Relaxed structures from a DFT study of these cases:
- a 2-atom Zn cluster on bare cubic TaN(100), distorted
- a single Zn adatom on bare cubic TaN(100), distorted
- a 3-atom Zn cluster on bare cubic TaN(100), distorted
- a 4-atom Zn cluster on bare cubic TaN(100), distorted
- a 5-atom Zn cluster on bare cubic TaN(100), distorted
- a 6-atom Zn cluster on bare cubic TaN(100), distorted

They can include metastable forms and reference structures, such as a clean host or a free molecule. Learned potentials proposed many of the starting structures, and made any amorphous part.

A slab (N48Ta48Zn), relaxed in PBEsol with the first 32 atoms held:
97
Lattice="12.4087 0 0 0 12.4087 0 0 0 23.4" pbc="T T F"
N 0 0 2
N 3.102 0 2
N 6.204 0 2
N 9.307 0 2
Ta 1.551 1.551 2
Ta 4.653 1.551 2
Ta 7.755 1.551 2
Ta 10.858 1.551 2
N 0 3.102 2
N 3.102 3.102 2
N 6.204 3.102 2
N 9.307 3.102 2
Ta 1.551 4.653 2
Ta 4.653 4.653 2
Ta 7.755 4.653 2
Ta 10.858 4.653 2
N 0 6.204 2
N 3.102 6.204 2
N 6.204 6.204 2
N 9.307 6.204 2
Ta 1.551 7.755 2
Ta 4.653 7.755 2
Ta 7.755 7.755 2
Ta 10.858 7.755 2
N 0 9.306 2
N 3.102 9.306 2
N 6.204 9.306 2
N 9.307 9.306 2
Ta 1.551 10.858 2
Ta 4.653 10.858 2
Ta 7.755 10.858 2
Ta 10.858 10.858 2
Ta 0.163 0 4.146
Ta 6.348 0.009 4.145
N 4.655 1.38 4.119
N 10.872 1.377 4.113
N 1.539 1.723 4.113
N 7.755 1.72 4.116
Ta 6.065 3.094 4.147
N 1.535 4.485 4.113
N 7.744 4.48 4.121
N 4.667 4.818 4.119
N 10.877 4.827 4.114
Ta 0.161 6.208 4.148
Ta 6.355 6.212 4.142
N 4.661 7.584 4.102
N 10.865 7.58 4.117
N 1.549 7.927 4.116
N 7.747 7.922 4.099
Ta 6.057 9.294 4.143
N 1.537 10.686 4.113
N 7.741 10.692 4.117
N 4.665 11.031 4.124
N 10.877 11.025 4.114
Ta 2.977 -0.001 4.187
Ta 9.196 0 4.192
Ta 3.213 3.102 4.199
Ta 9.427 3.103 4.192
Ta 12.255 3.102 4.153
Ta 2.984 6.207 4.197
Ta 9.191 6.199 4.202
Ta 3.218 9.31 4.209
Ta 9.419 9.3 4.204
Ta 12.26 9.301 4.156
Ta 7.829 1.51 6.204
Ta 1.609 1.566 6.204
Ta 4.581 1.613 6.207
Ta 10.796 1.573 6.206
Ta 1.613 4.642 6.204
Ta 4.58 4.583 6.207
Ta 10.798 4.622 6.207
Ta 7.836 4.683 6.208
Ta 1.595 7.77 6.206
Ta 10.813 7.778 6.207
Ta 4.572 10.802 6.212
Ta 10.794 10.834 6.206
Ta 1.607 10.851 6.205
Ta 7.829 10.907 6.204
N 6.2 6.162 6.33
Ta 7.868 7.687 6.263
Ta 4.541 7.842 6.267
N 6.212 9.348 6.344
N 0.016 0.001 6.4
N 6.201 0.003 6.391
N 6.21 3.098 6.412
N 12.396 3.1 6.436
N 0.021 6.2 6.409
N 12.392 9.312 6.449
N 3.114 6.203 6.532
N 3.112 0.006 6.555
N 9.346 0.002 6.609
N 9.29 3.094 6.605
N 9.364 6.188 6.603
N 3.051 9.322 6.65
N 9.288 9.309 6.572
N 3.069 3.099 6.652
Zn 6.208 7.737 8.534

A slab (N48Ta48Zn), relaxed in PBEsol with the first 32 atoms held:
97
Lattice="12.4087 0 0 0 12.4087 0 0 0 23.4" pbc="T T F"
N 0 0 2
N 3.102 0 2
N 6.204 0 2
N 9.307 0 2
Ta 1.551 1.551 2
Ta 4.653 1.551 2
Ta 7.755 1.551 2
Ta 10.858 1.551 2
N 0 3.102 2
N 3.102 3.102 2
N 6.204 3.102 2
N 9.307 3.102 2
Ta 1.551 4.653 2
Ta 4.653 4.653 2
Ta 7.755 4.653 2
Ta 10.858 4.653 2
N 0 6.204 2
N 3.102 6.204 2
N 6.204 6.204 2
N 9.307 6.204 2
Ta 1.551 7.755 2
Ta 4.653 7.755 2
Ta 7.755 7.755 2
Ta 10.858 7.755 2
N 0 9.306 2
N 3.102 9.306 2
N 6.204 9.306 2
N 9.307 9.306 2
Ta 1.551 10.858 2
Ta 4.653 10.858 2
Ta 7.755 10.858 2
Ta 10.858 10.858 2
N 4.638 1.377 4.117
N 10.843 1.379 4.117
N 1.566 1.722 4.116
N 7.772 1.73 4.124
Ta 3.261 3.101 4.141
Ta 9.464 3.108 4.139
N 1.565 4.479 4.115
N 7.765 4.477 4.116
N 4.64 4.829 4.115
N 10.849 4.83 4.117
Ta 2.943 6.206 4.141
Ta 9.149 6.2 4.139
N 4.639 7.585 4.115
N 10.841 7.578 4.124
N 1.566 7.931 4.117
N 7.771 7.928 4.117
Ta 3.258 9.311 4.144
Ta 9.472 9.316 4.137
N 1.558 10.68 4.119
N 7.769 10.683 4.102
N 4.646 11.036 4.119
N 10.844 11.033 4.104
Ta 2.946 12.405 4.144
Ta 9.141 12.4 4.137
Ta 6.323 0.004 4.212
Ta 6.086 3.102 4.203
Ta 12.293 3.104 4.202
Ta 0.119 6.206 4.202
Ta 6.32 6.204 4.202
Ta 6.092 9.315 4.212
Ta 12.29 9.304 4.212
Ta 0.113 12.401 4.212
Ta 1.478 1.525 6.205
Ta 7.665 1.519 6.21
Ta 4.721 1.583 6.207
Ta 10.937 1.602 6.204
Ta 4.722 4.629 6.204
Ta 10.937 4.614 6.203
Ta 1.483 4.678 6.204
Ta 7.677 4.694 6.203
Ta 1.484 7.724 6.207
Ta 7.677 7.706 6.204
Ta 4.727 7.782 6.205
Ta 10.949 7.787 6.21
Ta 4.708 10.832 6.207
Ta 1.498 10.884 6.207
N 9.305 0.04 6.325
N 9.309 9.267 6.324
Ta 10.978 10.792 6.264
Ta 7.634 10.924 6.263
N 3.089 0.006 6.414
N 3.11 3.104 6.404
N 9.312 3.106 6.391
N 3.095 6.202 6.404
N 9.302 6.201 6.391
N 3.116 9.301 6.414
N 6.144 0.015 6.617
N 12.387 0.003 6.581
N 0.04 3.106 6.618
N 6.226 3.109 6.612
N 6.166 6.201 6.618
N 12.389 6.198 6.612
N 0.06 9.292 6.615
N 6.227 9.303 6.581
Zn 9.289 10.864 8.526

A slab (N48Ta48Zn), relaxed in PBEsol with the first 32 atoms held:
97
Lattice="12.4087 0 0 0 12.4087 0 0 0 23.4" pbc="T T F"
N 0 0 2
N 3.102 0 2
N 6.204 0 2
N 9.307 0 2
Ta 1.551 1.551 2
Ta 4.653 1.551 2
Ta 7.755 1.551 2
Ta 10.858 1.551 2
N 0 3.102 2
N 3.102 3.102 2
N 6.204 3.102 2
N 9.307 3.102 2
Ta 1.551 4.653 2
Ta 4.653 4.653 2
Ta 7.755 4.653 2
Ta 10.858 4.653 2
N 0 6.204 2
N 3.102 6.204 2
N 6.204 6.204 2
N 9.307 6.204 2
Ta 1.551 7.755 2
Ta 4.653 7.755 2
Ta 7.755 7.755 2
Ta 10.858 7.755 2
N 0 9.306 2
N 3.102 9.306 2
N 6.204 9.306 2
N 9.307 9.306 2
Ta 1.551 10.858 2
Ta 4.653 10.858 2
Ta 7.755 10.858 2
Ta 10.858 10.858 2
Ta 2.936 -0.001 4.14
Ta 9.152 -0.001 4.125
N 4.638 1.371 4.118
N 10.845 1.383 4.111
N 1.563 1.723 4.112
N 7.765 1.723 4.124
Ta 3.26 3.099 4.141
Ta 9.455 3.103 4.138
N 1.566 4.479 4.115
N 7.762 4.483 4.111
N 4.635 4.827 4.119
N 10.845 4.827 4.131
Ta 2.932 6.204 4.135
Ta 9.152 6.204 4.139
N 4.635 7.58 4.119
N 10.845 7.581 4.131
N 1.566 7.929 4.115
N 7.762 7.925 4.111
Ta 3.26 9.309 4.141
Ta 9.455 9.304 4.138
N 1.564 10.684 4.112
N 7.765 10.685 4.124
N 4.638 11.036 4.118
N 10.845 11.024 4.111
Ta 0.114 -0.001 4.198
Ta 6.321 0 4.207
Ta 6.088 3.098 4.205
Ta 12.293 3.1 4.219
Ta 0.12 6.204 4.202
Ta 6.318 6.204 4.198
Ta 6.088 9.31 4.205
Ta 12.293 9.308 4.219
Ta 7.662 1.533 6.213
Ta 1.485 1.573 6.2
Ta 4.732 1.601 6.207
Ta 1.48 4.648 6.204
Ta 4.738 4.61 6.208
Ta 10.943 4.605 6.219
Ta 7.688 4.675 6.199
Ta 7.688 7.733 6.199
Ta 1.48 7.76 6.204
Ta 4.738 7.798 6.207
Ta 10.943 7.803 6.218
Ta 1.485 10.835 6.2
Ta 4.732 10.808 6.207
Ta 7.662 10.875 6.213
N 9.269 0 6.289
Ta 10.944 1.667 6.264
Ta 10.944 10.742 6.264
N 3.081 0 6.37
N 3.122 3.111 6.424
N 9.304 3.118 6.394
N 3.088 6.204 6.372
N 9.301 6.204 6.387
N 3.122 9.297 6.424
N 9.304 9.291 6.394
N 0.003 0 6.476
N 6.16 0 6.594
N 6.236 3.11 6.643
N 6.176 6.204 6.598
N 12.393 6.204 6.585
N 6.236 9.299 6.643
N 0.047 3.119 6.673
N 0.047 9.289 6.673
Zn 10.281 -0.001 8.497

A slab (N48Ta48Zn, net moment 0.8 μB), relaxed in r2SCAN+rVV10 with the first 32 atoms held:
97
Lattice="12.4087 0 0 0 12.4087 0 0 0 23.4" pbc="T T F"
N 0 0 2
N 3.102 0 2
N 6.204 0 2
N 9.307 0 2
Ta 1.551 1.551 2
Ta 4.653 1.551 2
Ta 7.755 1.551 2
Ta 10.858 1.551 2
N 0 3.102 2
N 3.102 3.102 2
N 6.204 3.102 2
N 9.307 3.102 2
Ta 1.551 4.653 2
Ta 4.653 4.653 2
Ta 7.755 4.653 2
Ta 10.858 4.653 2
N 0 6.204 2
N 3.102 6.204 2
N 6.204 6.204 2
N 9.307 6.204 2
Ta 1.551 7.755 2
Ta 4.653 7.755 2
Ta 7.755 7.755 2
Ta 10.858 7.755 2
N 0 9.306 2
N 3.102 9.306 2
N 6.204 9.306 2
N 9.307 9.306 2
Ta 1.551 10.858 2
Ta 4.653 10.858 2
Ta 7.755 10.858 2
Ta 10.858 10.858 2
N 4.618 1.359 4.122
N 1.604 1.734 4.102
N 7.768 1.736 4.147
Ta 9.449 3.12 4.116
N 1.602 4.47 4.115
N 4.601 4.848 4.101
N 10.858 4.831 4.143
Ta 9.165 6.197 4.117
N 4.599 7.582 4.116
N 7.768 7.924 4.138
N 1.581 7.961 4.104
Ta 9.459 9.315 4.117
N 1.569 10.667 4.128
N 7.764 10.69 4.121
N 10.845 11.035 4.131
N 4.632 11.057 4.108
Ta 9.154 12.407 4.116
Ta 0.134 -0.001 4.208
N 10.843 1.394 4.159
Ta 3.321 3.101 4.152
Ta 6.061 3.108 4.201
Ta 12.324 3.105 4.233
N 7.756 4.487 4.158
Ta 0.144 6.208 4.202
Ta 2.883 6.219 4.15
Ta 6.288 6.205 4.232
N 10.845 7.582 4.17
Ta 3.308 9.327 4.15
Ta 6.066 9.313 4.207
Ta 2.895 12.399 4.151
Ta 6.308 0.007 4.255
Ta 12.299 9.309 4.263
Ta 7.637 1.449 6.238
Ta 4.743 1.512 6.221
Ta 1.433 1.617 6.215
Ta 10.98 1.659 6.248
Ta 10.987 4.534 6.24
Ta 1.441 4.575 6.225
Ta 4.764 4.725 6.219
Ta 7.629 4.764 6.246
Ta 7.626 7.639 6.238
Ta 4.767 7.683 6.223
Ta 1.46 7.776 6.209
Ta 10.968 7.851 6.247
Ta 1.47 10.823 6.22
Ta 4.742 10.893 6.211
N 9.307 0.042 6.306
N 9.298 9.269 6.302
Ta 10.997 10.735 6.296
Ta 7.616 10.976 6.294
N 3.06 0.007 6.386
N 3.133 3.105 6.376
N 9.316 3.108 6.353
N 3.069 6.197 6.38
N 9.295 6.199 6.354
N 3.145 9.3 6.38
N 12.383 0 6.55
N 6.228 9.303 6.543
N 6.23 3.106 6.563
N 12.38 6.196 6.565
N 6.134 0.011 6.804
N 0.078 9.289 6.785
N 0.034 3.1 6.902
N 6.17 6.202 6.903
Zn 9.31 10.853 8.554

A slab (N48Ta48Zn), relaxed in RPBE with the first 32 atoms held:
97
Lattice="12.4087 0 0 0 12.4087 0 0 0 23.4" pbc="T T F"
N 0 0 2
N 3.102 0 2
N 6.204 0 2
N 9.307 0 2
Ta 1.551 1.551 2
Ta 4.653 1.551 2
Ta 7.755 1.551 2
Ta 10.858 1.551 2
N 0 3.102 2
N 3.102 3.102 2
N 6.204 3.102 2
N 9.307 3.102 2
Ta 1.551 4.653 2
Ta 4.653 4.653 2
Ta 7.755 4.653 2
Ta 10.858 4.653 2
N 0 6.204 2
N 3.102 6.204 2
N 6.204 6.204 2
N 9.307 6.204 2
Ta 1.551 7.755 2
Ta 4.653 7.755 2
Ta 7.755 7.755 2
Ta 10.858 7.755 2
N 0 9.306 2
N 3.102 9.306 2
N 6.204 9.306 2
N 9.307 9.306 2
Ta 1.551 10.858 2
Ta 4.653 10.858 2
Ta 7.755 10.858 2
Ta 10.858 10.858 2
N 4.628 1.377 4.157
N 10.844 1.399 4.181
N 1.584 1.715 4.153
N 7.768 1.711 4.189
Ta 3.282 3.098 4.203
Ta 6.081 3.102 4.25
Ta 9.434 3.112 4.171
N 1.583 4.483 4.153
N 7.757 4.493 4.184
N 4.621 4.822 4.153
N 10.856 4.813 4.185
Ta 0.123 6.204 4.25
Ta 2.922 6.207 4.203
Ta 9.179 6.194 4.171
N 4.62 7.59 4.152
N 10.845 7.595 4.189
N 1.576 7.929 4.157
N 7.769 7.907 4.181
Ta 3.276 9.313 4.205
Ta 9.439 9.317 4.17
N 1.568 10.686 4.159
N 7.761 10.697 4.172
N 4.636 11.028 4.159
N 10.852 11.017 4.173
Ta 2.929 12.402 4.206
Ta 9.174 12.398 4.169
Ta 12.327 3.104 4.266
Ta 6.286 6.202 4.266
Ta 6.088 9.308 4.261
Ta 12.315 9.307 4.285
Ta 0.115 12.406 4.261
Ta 6.298 12.407 4.286
Ta 4.739 1.5 6.312
Ta 7.643 1.464 6.323
Ta 1.454 1.615 6.31
Ta 10.973 1.654 6.323
Ta 1.456 4.588 6.312
Ta 10.972 4.558 6.323
Ta 4.748 4.717 6.312
Ta 7.641 4.747 6.323
Ta 4.75 7.69 6.31
Ta 7.64 7.652 6.324
Ta 1.466 7.806 6.311
Ta 10.971 7.841 6.323
Ta 1.471 10.807 6.311
Ta 4.733 10.908 6.311
N 9.319 0.029 6.402
N 9.295 9.277 6.403
Ta 10.982 10.75 6.375
Ta 7.631 10.964 6.374
N 3.062 0.004 6.501
N 3.139 3.104 6.49
N 9.301 3.106 6.451
N 3.066 6.201 6.49
N 9.312 6.2 6.451
N 3.143 9.302 6.501
N 12.392 0.001 6.663
N 6.219 3.104 6.679
N 12.395 6.201 6.678
N 6.221 9.305 6.663
N 6.156 0.009 6.952
N 0.027 3.104 6.996
N 6.177 6.201 6.996
N 0.049 9.296 6.951
Zn 9.291 10.868 8.918

A slab (N48Ta48Zn2), relaxed in PBEsol with the first 32 atoms held:
98
Lattice="12.4087 0 0 0 12.4087 0 0 0 23.4" pbc="T T F"
N 0 0 2
N 3.102 0 2
N 6.204 0 2
N 9.307 0 2
Ta 1.551 1.551 2
Ta 4.653 1.551 2
Ta 7.755 1.551 2
Ta 10.858 1.551 2
N 0 3.102 2
N 3.102 3.102 2
N 6.204 3.102 2
N 9.307 3.102 2
Ta 1.551 4.653 2
Ta 4.653 4.653 2
Ta 7.755 4.653 2
Ta 10.858 4.653 2
N 0 6.204 2
N 3.102 6.204 2
N 6.204 6.204 2
N 9.307 6.204 2
Ta 1.551 7.755 2
Ta 4.653 7.755 2
Ta 7.755 7.755 2
Ta 10.858 7.755 2
N 0 9.306 2
N 3.102 9.306 2
N 6.204 9.306 2
N 9.307 9.306 2
Ta 1.551 10.858 2
Ta 4.653 10.858 2
Ta 7.755 10.858 2
Ta 10.858 10.858 2
Ta 0.162 0.002 4.146
N 4.668 1.384 4.118
N 10.865 1.369 4.114
N 1.541 1.724 4.118
N 7.746 1.714 4.098
Ta 6.057 3.095 4.143
N 1.533 4.479 4.113
N 7.749 4.487 4.113
N 4.664 4.826 4.128
N 10.871 4.822 4.113
Ta 0.163 6.202 4.142
Ta 6.348 6.21 4.142
N 4.658 7.584 4.12
N 10.876 7.582 4.113
N 1.541 7.925 4.11
N 7.753 7.925 4.116
Ta 12.257 9.306 4.147
N 1.544 10.688 4.11
N 7.752 10.682 4.116
N 4.655 11.018 4.094
N 10.873 11.03 4.114
Ta 6.352 12.407 4.136
Ta 2.991 0.001 4.196
Ta 3.216 3.104 4.21
Ta 9.419 3.088 4.207
Ta 12.256 3.096 4.153
Ta 2.977 6.201 4.187
Ta 9.193 6.207 4.193
Ta 3.223 9.31 4.216
Ta 6.062 9.308 4.151
Ta 9.429 9.306 4.197
Ta 9.183 12.404 4.215
Ta 1.6 1.58 6.206
Ta 10.816 1.583 6.203
Ta 1.608 4.64 6.205
Ta 4.57 4.6 6.216
Ta 10.794 4.639 6.204
Ta 7.824 4.706 6.2
Ta 7.831 7.716 6.203
Ta 1.607 7.763 6.2
Ta 4.579 7.803 6.207
Ta 10.793 7.776 6.206
Ta 10.796 10.826 6.205
Ta 1.611 10.851 6.2
Ta 7.834 10.907 6.22
Ta 7.862 1.495 6.28
Ta 4.548 1.651 6.271
Ta 4.591 10.757 6.274
N 6.198 12.396 6.3
N 0.022 0 6.399
N 6.209 3.145 6.36
N 0.015 6.204 6.4
N 6.2 6.205 6.392
N 6.221 9.282 6.388
N 12.393 9.303 6.434
N 3.099 0.009 6.497
N 12.391 3.114 6.452
N 9.292 3.114 6.571
N 3.109 6.206 6.563
N 9.342 6.207 6.615
N 3.055 9.287 6.625
N 9.286 9.303 6.603
N 9.377 12.402 6.588
N 3.055 3.121 6.675
Zn 6.425 1.359 8.59
Zn 4.895 11.859 8.742

A slab (N48Ta48Zn2), relaxed in PBEsol with the first 32 atoms held:
98
Lattice="12.4087 0 0 0 12.4087 0 0 0 23.4" pbc="T T F"
N 0 0 2
N 3.102 0 2
N 6.204 0 2
N 9.307 0 2
Ta 1.551 1.551 2
Ta 4.653 1.551 2
Ta 7.755 1.551 2
Ta 10.858 1.551 2
N 0 3.102 2
N 3.102 3.102 2
N 6.204 3.102 2
N 9.307 3.102 2
Ta 1.551 4.653 2
Ta 4.653 4.653 2
Ta 7.755 4.653 2
Ta 10.858 4.653 2
N 0 6.204 2
N 3.102 6.204 2
N 6.204 6.204 2
N 9.307 6.204 2
Ta 1.551 7.755 2
Ta 4.653 7.755 2
Ta 7.755 7.755 2
Ta 10.858 7.755 2
N 0 9.306 2
N 3.102 9.306 2
N 6.204 9.306 2
N 9.307 9.306 2
Ta 1.551 10.858 2
Ta 4.653 10.858 2
Ta 7.755 10.858 2
Ta 10.858 10.858 2
N 4.645 1.379 4.12
N 10.842 1.376 4.116
N 1.567 1.728 4.123
N 7.777 1.72 4.117
Ta 3.261 3.102 4.133
Ta 9.473 3.102 4.138
N 1.567 4.476 4.123
N 7.777 4.483 4.117
N 4.645 4.825 4.12
N 10.842 4.827 4.116
Ta 2.943 6.209 4.135
Ta 9.148 6.211 4.138
N 4.645 7.58 4.118
N 10.85 7.584 4.117
N 1.568 7.922 4.11
N 7.764 7.93 4.119
Ta 3.272 9.306 4.119
Ta 9.463 9.306 4.14
N 1.568 10.691 4.11
N 7.764 10.682 4.119
N 4.645 11.033 4.118
N 10.85 11.028 4.117
Ta 2.943 12.404 4.135
Ta 9.149 12.401 4.138
Ta 0.116 0.003 4.211
Ta 6.098 3.102 4.203
Ta 12.292 3.102 4.199
Ta 0.116 6.201 4.211
Ta 6.32 6.209 4.213
Ta 6.083 9.306 4.23
Ta 12.311 9.306 4.224
Ta 6.32 12.403 4.213
Ta 1.462 1.512 6.207
Ta 7.685 1.538 6.205
Ta 4.742 1.608 6.204
Ta 10.929 1.567 6.206
Ta 4.743 4.595 6.204
Ta 10.929 4.636 6.206
Ta 1.462 4.692 6.207
Ta 7.685 4.666 6.205
Ta 7.7 7.734 6.206
Ta 10.92 7.766 6.203
Ta 10.92 10.847 6.203
Ta 7.7 10.879 6.206
N 3.103 0.043 6.325
N 3.103 6.162 6.325
Ta 1.447 7.684 6.266
Ta 4.766 7.821 6.267
N 3.092 9.305 6.257
Ta 4.765 10.793 6.268
Ta 1.449 10.929 6.266
N 9.293 0.006 6.411
N 3.108 3.102 6.376
N 9.322 3.102 6.402
N 9.293 6.198 6.411
N 9.33 9.307 6.412
N 6.185 0.004 6.589
N 12.356 0.014 6.635
N 0.017 3.102 6.614
N 6.253 3.102 6.64
N 6.185 6.199 6.588
N 12.355 6.19 6.634
N 0.009 9.306 6.553
N 6.286 9.307 6.619
Zn 3.056 8.055 8.585
Zn 3.055 10.532 8.583

A slab (N48Ta48Zn2), relaxed in PBEsol with the first 32 atoms held:
98
Lattice="12.4087 0 0 0 12.4087 0 0 0 23.4" pbc="T T F"
N 0 0 2
N 3.102 0 2
N 6.204 0 2
N 9.307 0 2
Ta 1.551 1.551 2
Ta 4.653 1.551 2
Ta 7.755 1.551 2
Ta 10.858 1.551 2
N 0 3.102 2
N 3.102 3.102 2
N 6.204 3.102 2
N 9.307 3.102 2
Ta 1.551 4.653 2
Ta 4.653 4.653 2
Ta 7.755 4.653 2
Ta 10.858 4.653 2
N 0 6.204 2
N 3.102 6.204 2
N 6.204 6.204 2
N 9.307 6.204 2
Ta 1.551 7.755 2
Ta 4.653 7.755 2
Ta 7.755 7.755 2
Ta 10.858 7.755 2
N 0 9.306 2
N 3.102 9.306 2
N 6.204 9.306 2
N 9.307 9.306 2
Ta 1.551 10.858 2
Ta 4.653 10.858 2
Ta 7.755 10.858 2
Ta 10.858 10.858 2
Ta 2.941 0 4.138
Ta 9.155 0 4.141
N 4.639 1.381 4.113
N 10.854 1.38 4.117
N 1.574 1.727 4.115
N 7.761 1.724 4.123
Ta 3.271 3.108 4.135
Ta 9.456 3.097 4.136
N 1.568 4.486 4.115
N 7.769 4.479 4.132
N 4.635 4.833 4.114
N 10.849 4.821 4.114
Ta 2.944 6.213 4.144
Ta 9.151 6.212 4.134
N 4.642 7.582 4.119
N 10.846 7.592 4.102
N 1.559 7.939 4.115
N 7.771 7.927 4.118
Ta 3.267 9.304 4.14
Ta 9.461 9.309 4.128
N 1.567 10.685 4.115
N 7.76 10.697 4.095
N 4.641 11.03 4.111
N 10.851 11.037 4.12
Ta 0.122 0.001 4.203
Ta 6.081 3.106 4.198
Ta 12.301 3.1 4.203
Ta 0.112 6.22 4.216
Ta 6.317 6.205 4.216
Ta 6.094 9.307 4.203
Ta 12.287 9.312 4.227
Ta 6.322 12.404 4.223
Ta 1.474 1.533 6.205
Ta 7.669 1.511 6.207
Ta 4.716 1.558 6.199
Ta 10.937 1.592 6.201
Ta 10.929 4.598 6.199
Ta 1.476 4.662 6.203
Ta 4.718 4.653 6.205
Ta 7.662 4.698 6.217
Ta 1.502 7.718 6.202
Ta 4.709 7.737 6.205
Ta 4.723 10.848 6.199
Ta 10.943 10.804 6.218
Ta 1.48 10.892 6.204
N 9.306 6.158 6.344
Ta 7.644 7.649 6.27
Ta 10.972 7.812 6.283
N 9.305 9.321 6.288
Ta 7.688 10.965 6.273
N 3.082 0.004 6.408
N 9.317 0.025 6.371
N 3.116 3.101 6.395
N 9.306 3.1 6.384
N 3.08 6.191 6.433
N 3.127 9.307 6.392
N 6.212 9.294 6.508
N 6.146 0.021 6.619
N 12.382 0.003 6.61
N 0.034 3.099 6.631
N 6.213 3.101 6.593
N 12.39 6.19 6.576
N 0.075 9.312 6.596
N 6.149 6.183 6.669
Zn 9.545 7.953 8.592
Zn 7.947 9.819 8.727

A slab (N48Ta48Zn2, net moment 0.1 μB), relaxed in r2SCAN+rVV10 with the first 32 atoms held:
98
Lattice="12.4087 0 0 0 12.4087 0 0 0 23.4" pbc="T T F"
N 0 0 2
N 3.102 0 2
N 6.204 0 2
N 9.307 0 2
Ta 1.551 1.551 2
Ta 4.653 1.551 2
Ta 7.755 1.551 2
Ta 10.858 1.551 2
N 0 3.102 2
N 3.102 3.102 2
N 6.204 3.102 2
N 9.307 3.102 2
Ta 1.551 4.653 2
Ta 4.653 4.653 2
Ta 7.755 4.653 2
Ta 10.858 4.653 2
N 0 6.204 2
N 3.102 6.204 2
N 6.204 6.204 2
N 9.307 6.204 2
Ta 1.551 7.755 2
Ta 4.653 7.755 2
Ta 7.755 7.755 2
Ta 10.858 7.755 2
N 0 9.306 2
N 3.102 9.306 2
N 6.204 9.306 2
N 9.307 9.306 2
Ta 1.551 10.858 2
Ta 4.653 10.858 2
Ta 7.755 10.858 2
Ta 10.858 10.858 2
N 4.635 1.362 4.119
N 1.622 1.747 4.111
N 7.78 1.721 4.131
Ta 3.326 3.109 4.144
Ta 9.472 3.106 4.113
N 1.616 4.47 4.117
N 10.847 4.832 4.138
N 4.632 4.858 4.101
Ta 9.168 6.226 4.123
N 4.629 7.572 4.112
N 1.581 7.948 4.103
N 7.755 7.937 4.133
Ta 3.319 9.317 4.13
Ta 9.444 9.311 4.13
N 1.58 10.679 4.097
N 10.868 11.027 4.126
N 4.629 11.058 4.117
Ta 9.168 12.398 4.123
Ta 0.157 0.015 4.193
N 10.845 1.379 4.161
Ta 6.073 3.11 4.209
Ta 12.34 3.101 4.218
N 7.784 4.495 4.162
Ta 0.155 6.203 4.201
Ta 2.893 6.221 4.153
N 10.866 7.597 4.16
Ta 6.052 9.315 4.228
N 7.757 10.687 4.163
Ta 2.896 12.406 4.153
Ta 6.309 6.213 4.264
Ta 12.331 9.306 4.293
Ta 6.308 12.401 4.267
Ta 7.669 1.448 6.223
Ta 4.753 1.545 6.212
Ta 1.436 1.634 6.223
Ta 10.994 1.659 6.25
Ta 10.998 4.536 6.24
Ta 1.44 4.567 6.226
Ta 4.758 4.656 6.204
Ta 7.672 4.738 6.24
Ta 7.667 7.667 6.228
Ta 10.936 7.83 6.238
Ta 10.937 10.767 6.22
Ta 7.668 10.928 6.243
N 3.081 0.051 6.308
N 3.085 6.153 6.305
Ta 4.788 7.746 6.281
Ta 1.438 7.761 6.284
N 3.117 9.303 6.26
Ta 1.434 10.851 6.28
Ta 4.785 10.85 6.283
N 9.315 0.001 6.377
N 3.14 3.101 6.393
N 9.327 3.101 6.362
N 9.316 6.199 6.38
N 9.303 9.303 6.397
N 12.372 0.011 6.564
N 6.273 3.099 6.585
N 12.373 6.189 6.568
N 6.274 9.3 6.601
N 0.016 9.303 6.708
N 6.169 0.007 6.75
N 6.174 6.189 6.761
N 0.024 3.102 6.947
Zn 3.083 8.064 8.602
Zn 3.071 10.541 8.596

A slab (N48Ta48Zn2), relaxed in RPBE with the first 32 atoms held:
98
Lattice="12.4087 0 0 0 12.4087 0 0 0 23.4" pbc="T T F"
N 0 0 2
N 3.102 0 2
N 6.204 0 2
N 9.307 0 2
Ta 1.551 1.551 2
Ta 4.653 1.551 2
Ta 7.755 1.551 2
Ta 10.858 1.551 2
N 0 3.102 2
N 3.102 3.102 2
N 6.204 3.102 2
N 9.307 3.102 2
Ta 1.551 4.653 2
Ta 4.653 4.653 2
Ta 7.755 4.653 2
Ta 10.858 4.653 2
N 0 6.204 2
N 3.102 6.204 2
N 6.204 6.204 2
N 9.307 6.204 2
Ta 1.551 7.755 2
Ta 4.653 7.755 2
Ta 7.755 7.755 2
Ta 10.858 7.755 2
N 0 9.306 2
N 3.102 9.306 2
N 6.204 9.306 2
N 9.307 9.306 2
Ta 1.551 10.858 2
Ta 4.653 10.858 2
Ta 7.755 10.858 2
Ta 10.858 10.858 2
N 1.565 7.922 4.146
N 1.565 10.69 4.146
N 4.64 1.373 4.157
N 10.847 1.391 4.183
N 1.595 1.722 4.158
N 7.774 1.699 4.18
Ta 3.286 3.102 4.192
Ta 9.448 3.102 4.174
N 1.595 4.482 4.158
N 7.774 4.504 4.18
N 4.64 4.83 4.157
N 10.847 4.812 4.183
Ta 2.928 6.215 4.193
Ta 9.183 6.218 4.178
N 4.635 7.585 4.162
N 10.867 7.608 4.177
N 7.751 7.914 4.178
Ta 3.273 9.306 4.177
Ta 9.424 9.306 4.189
N 7.751 10.698 4.178
N 4.635 11.027 4.162
N 10.867 11.004 4.177
Ta 2.928 12.397 4.193
Ta 9.183 12.394 4.178
Ta 0.128 0.007 4.26
Ta 6.093 3.102 4.258
Ta 12.336 3.102 4.255
Ta 0.127 6.197 4.26
Ta 6.298 6.212 4.301
Ta 6.075 9.306 4.292
Ta 12.338 9.306 4.342
Ta 6.297 12.4 4.302
Ta 7.68 1.484 6.317
Ta 1.449 1.618 6.31
Ta 4.746 1.55 6.299
Ta 10.971 1.641 6.327
Ta 1.449 4.585 6.31
Ta 10.971 4.562 6.327
Ta 4.747 4.654 6.299
Ta 7.68 4.72 6.317
Ta 7.685 7.707 6.32
Ta 10.918 7.814 6.314
Ta 10.919 10.798 6.315
Ta 7.684 10.906 6.32
N 3.086 0.045 6.407
N 3.086 6.159 6.407
Ta 1.457 7.753 6.374
Ta 4.765 7.762 6.37
N 3.119 9.305 6.373
Ta 1.457 10.859 6.374
Ta 4.764 10.851 6.37
N 9.319 0.006 6.487
N 3.135 3.102 6.497
N 9.309 3.102 6.477
N 9.319 6.197 6.487
N 9.296 9.306 6.526
N 12.379 0.01 6.697
N 6.254 3.102 6.724
N 12.379 6.193 6.696
N 0.004 9.306 6.801
N 6.254 9.306 6.753
N 6.189 0.006 6.852
N 6.189 6.198 6.852
N 0.014 3.102 7.02
Zn 3.01 7.996 8.905
Zn 3.01 10.6 8.902
